According to r²SCAN-D4//ωB97X-D3(BJ), the reactant complex of the gas-phase abstraction Rh(cod)Cp + H → Rh(cyclo[CH2CH2CHCHCH2CHCHCH])Cp + H2 (doublet; cod: 1,5-cyclooctadiene) (remark: not checked against measurements) has a relative enthalpy at 298 K (vs. separated reactants) of -1.5 kJ/mol.
According to PBE0-D3(BJ)//ωB97X-D3(BJ), the product complex of the gas-phase ligand exchange Al(CH3CH(CH3)O)(CH3)2 + Si2H6 → AlH(CH3)2 + CH3CH(CH3)OSiH2SiH3 (multiplicity = 1) (remark: not checked against measurements) has a relative enthalpy at 298 K (vs. separated reactants) of -32.6 kJ/mol.
At the PBE0-D3(BJ)//ωB97X-D3(BJ) level, the reactant complex of the gas-phase reaction Ru(chd)(CO)2 + HOSiH2OSiH2OH → RuH(OSiH2OSiH2OH)(chd)(CO)2 (singlet; second reactant: a molecular model of a pair of neighbouring silanols; surface modeled: silica; chd: 1,3-cyclohexadiene) (remark: not checked against measurements) shows a relative enthalpy at 298 K (vs. separated reactants) of -125.9 kJ/mol.
At the PBE0-D3(BJ)//ωB97X-D3(BJ) level, the post-reaction complex for the gas-phase ligand metathesis MoF₅ + SiH₂Cl₂ → MoClF₄ + SiH₂ClF (S = 1/2) (remark: not checked against measurements) shows a relative enthalpy at 298 K (vs. separated reactants) of -66.3 kJ/mol.
At the PW6B95-D3(BJ)//ωB97X-D3(BJ) level, the product complex of the gas-phase reaction Si(CH3)2(N(CH3)2)2 + Si(CH3)(OSiH3)3 → Si(CH3)3(N(CH3)2) + Si(OSiH3)3(N(CH3)2) (singlet; second reactant: a molecular model of a methyl; surface modeled: a low-k organosilicate) (remark: not checked against measurements) shows a relative enthalpy at 298 K (vs. separated reactants) of -25.4 kJ/mol.
According to PW6B95-D3(BJ)//ωB97X-D3(BJ) (ωB97X-V for some structures), the gas-phase adduct of Ru(C₆H₆) with SiH₂Cl₂ preceding oxidative addition to form Ru(SiH₂Cl)(C₆H₆)Cl (spin triplet) (remark: not checked against measurements) has a relative enthalpy at 298 K (vs. separated reactants) of -11.3 kJ/mol.
According to ωB97M-V//ωB97X-D3(BJ), a ligand-exchange intermediate for ZrCl₄(g) + BH₃(g) → ZrHCl₃(g) + BH₂Cl(g) (in the singlet state, with the new bonds and those yet to be cleaved) (remark: not checked against measurements) has a relative enthalpy at 298 K (vs. separated reactants) of -73.0 kJ/mol.
According to PW6B95-D3(BJ)//ωB97X-D3(BJ), the gas-phase encounter complex of SiCl₃(CH₂CH₂CH₃) and Si(O)(OSiH₃)₃ leading to SiCl₃(CH₂CH₂CH₂) and Si(OH)(OSiH₃)₃ (doublet; second reactant: a molecular model of a non-bridging oxygen, which is an Si-O radical; surface modeled: silica) (remark: not checked against measurements) has a relative enthalpy at 298 K (vs. separated reactants) of -31.7 kJ/mol.
At the ωB97M-V//ωB97X-D3(BJ) level, the reactant complex of the gas-phase ligand exchange MoBr4 + Al(CH3)2Cl → MoBr3Cl + Al(CH3)2Br (triplet) (remark: not checked against measurements) shows a relative enthalpy at 298 K (vs. separated reactants) of -32.4 kJ/mol.
At the PW6B95-D3(BJ)//ωB97X-D3(BJ) level, the reactant complex of the gas-phase protolysis Ru(EtCp)(dmpd) + HCl → Ru(EtCp)Cl + Hdmpd (singlet; Hdmpd: 2,4-dimethyl-1,3-pentadiene, dmpd: 2,4-dimethylpentadienyl) (remark: not checked against measurements) shows a relative enthalpy at 298 K (vs. separated reactants) of -32.7 kJ/mol.
At the PW6B95-D3(BJ)//ωB97X-D3(BJ) level, the post-reactive complex in the gas-phase reaction of MoF₆ with N₂H₄ to give Mo(NH₂NH)F₅ and HF (multiplicity = 1) (remark: not checked against measurements) shows a relative enthalpy at 298 K (vs. separated reactants) of -81.9 kJ/mol.
At the PW6B95-D3(BJ)//ωB97X-D3(BJ) level, the reactant complex of the gas-phase ligand exchange Al(CH3CH(CH3)O)(CH3)2 + SiH3N(CH3)2 → Al(N(CH3)2)(CH3)2 + SiH3OCH(CH3)2 (singlet) (remark: not checked against measurements) shows a relative enthalpy at 298 K (vs. separated reactants) of -106.7 kJ/mol.